In2Tl4Se5 (P4132); HSE06+D3; magnetization M 0.00 μB per atom